* B2 AgSc: PET-OMat-S (machine-learned potential) polycrystalline longitudinal sound velocity 4.150 km/s, polycrystalline shear wave velocity 1.918 km/s, elastic Debye temperature θ_D 235.8 K
* cubic Hf4CN3 (Pm-3m, #221): PET-OMat-S (machine-learned potential) polycrystalline longitudinal sound velocity 5.880 km/s, polycrystalline shear wave velocity 3.435 km/s, elastic Debye temperature θ_D 497.1 K
* cubic MnCo (Pm-3m, #221): MACE-MPA-0 (machine-learned potential) polycrystalline longitudinal sound velocity 6.342 km/s, polycrystalline shear wave velocity 3.640 km/s, elastic Debye temperature θ_D 527.5 K
* cubic Mn6FeNi (Pm-3, #200): DFT (PBE) (remark: doubtful) polycrystalline longitudinal sound velocity 6.718 km/s, polycrystalline shear wave velocity 3.166 km/s, elastic Debye temperature θ_D 481.4 K
* hexagonal ordered Si0.5Sn0.5 (P63mc, #186): r2SCAN+D3(BJ)-ATM polycrystalline longitudinal sound velocity 5.176 km/s, polycrystalline shear wave velocity 3.059 km/s, elastic Debye temperature θ_D 336.7 K
* Cu3Au-type Pt3Zn, with the lattice vectors of Pt3Ag: PET-OMAD-S (machine-learned potential) polycrystalline longitudinal sound velocity 3.779 km/s, polycrystalline shear wave velocity 1.765 km/s, elastic Debye temperature θ_D 238.6 K
* α-tantalum: MACE-MPA-0 (machine-learned potential) polycrystalline longitudinal sound velocity 3.888 km/s, polycrystalline shear wave velocity 1.444 km/s, elastic Debye temperature θ_D 185.2 K; vs experimental value: longitudinal speed of sound 4.1 km/s (polycrystal, 293 K), transverse speed of sound 2.066 km/s (cubic, 0 K), Debye temperature 250 K (calorimetric, low-temperature limit)
* hexagonal diamond Si (P63/mmc): SCC-DFTB (tight binding) polycrystalline longitudinal sound velocity 8.877 km/s, polycrystalline shear wave velocity 5.198 km/s, elastic Debye temperature θ_D 628.3 K; vs experimental value: Si (Fd-3m): longitudinal speed of sound 9.04 km/s, transverse speed of sound 5.84 km/s (approximate, anisotropic); Si (phase not stated): Debye temperature 645 K (low-temperature value)